Simulation summary

Within AM05, ZrNb3Si2 [Fmm2] (remark: doubtful: it includes the strain energy of another functional's geometry) is found to have a ΔH_f of -0.70 eV/atom. YRu₃AlSn [No. 187] was studied in PBEsol, where its mean atomic volume equals 17.8 Å³/atom. Within HSE06+D3(BJ), P₄Te₃S₃ [No. 8] (remark: doubtful: it includes the strain energy of another functional's geometry) is found to have a ΔH_f of 0.07 eV/atom. Within PBEsol, ZrTi₃N₄ [No. 221] is found to have a ΔH_f of -1.89 eV/atom.